Calculations on a CaB2O4-I(001) slab (outermost layer O, subsurface B) with DFT-r2SCAN yield a perpendicular relaxation of the outermost oxygen atoms away from the slab's central plane of -0.24 Å.
Calculations on a 4H-BaSrMn2O6(10-10) slab (outermost layer half a plane of Ba2O2, subsurface 2 O) with r²SCAN+U yield an energy of occupied surface states above the valence band maximum of 0.15 eV, an energy of the lowest unoccupied surface state below the CBM of 0.27 eV and a mean tensile surface stress (τ11 + τ22)/2 of 0.6 N/m.
With r²SCAN+rVV10, we obtain for a K3GaTe3(011) slab in P21/c, No. 14 (outermost layer Te, subsurface K and Ga, from the bulk band edges) an E_vac − E_VBM of 4.87 eV.
Calculations on the point defect O_S in Tb2Ti2O5S2 in I4/mmm, No. 139 with r²SCAN with HSE06 band edges yield an unpaired-electron count n_unp at a net charge of +1 of 1 and an unpaired-electron count n_unp at a net charge of 0 of 0.00.
Calculations on the (001) surface of TbIrSi in Pnma (ending in Tb over Si) with DFT-r2SCAN yield a mean tensile surface stress (τ11 + τ22)/2 of 2.7 N/m.
With DFT-r2SCAN, we obtain for an orthorhombic Mo2NiB2(112) slab (outermost layer B, subsurface Mo) a perpendicular relaxation of the outermost boron atoms away from the slab's central plane of -0.08 Å.
With DFT-HSE06, we obtain for a Sr5Bi2O2(102) slab in P4/mmm, No. 123 (outermost layer half a plane of Sr, subsurface Sr and Sr, from the bulk band edges) an EA of 1.03 eV.
With DFT-HSE06, we obtain for the V_O-V_Zr associate in monoclinic ZrO2 (remark: the host may rearrange around v_O–v_Zr(+1)) a total spin moment for q = +1 of 1 μ_B.
With DFT-r2SCAN, we obtain for a Co4Ni(110) slab in I4/m, No. 87 (outermost layer Ni, subsurface Co and, on the other side, outermost layer Co, subsurface Co, Co and Co) a γ_avg of 2.79 J m-2 and a mean direction-averaged surface stress (tensile positive) of 1.7 N/m.
Calculations on a Pb2ZrTiO6(100) slab in I4mm, No. 107 (outermost layer 2 O, subsurface Pb2ZrTiO2, from the bulk band edges) with DFT-HSE06 yield an EA of 1.86 eV.
With DFT-r2SCAN, we obtain for a random alloy of LaLu0.875Sc0.125O3 in Pnma an enthalpy of mixing of 3.2 meV/atom, a regular-solution interaction parameter of 0.144 eV per shared site, a crystal density of 7.93 g cm⁻³ and a V/V_Vegard − 1 of 0.1 %.
Calculations on O vacancy in Ba2LaSbO6 in R-3 with r²SCAN with HSE06 band edges (remark: further charges may be stable) yield an emission FWHM at 300 K for electron capture in charge state +1 of 0.69 eV.
Calculations on a Sb2Te2S(011) slab in Pnma, No. 62 (outermost layer Te, subsurface Sb, from the bulk band edges) with DFT-HSE06 yield an EA of 4.66 eV.
Calculations on O vacancy in Ca4AsPO in I4mm (in the growth that favours it most) with r²SCAN with HSE06 band edges (remark: further charges may be stable) yield a defect formation energy at the valence band maximum (q = +2) of -0.99 eV, a defect formation energy at the valence band maximum (q = +1) of -0.91 eV and a defect formation energy at the valence band maximum (q = 0) of 0.52 eV.
Calculations on the (010) surface of Ba3SiI2 in Fddd (ending in Ba over BaSiI2) with r²SCAN+rVV10 yield a calculated forbidden gap width at the crystal surface of 0.28 eV.
Calculations on a random solid solution of Pb0.945Sn0.055S in Fm-3m, No. 225 with r²SCAN+rVV10 yield an atomic volume of 26.1 Å³/atom.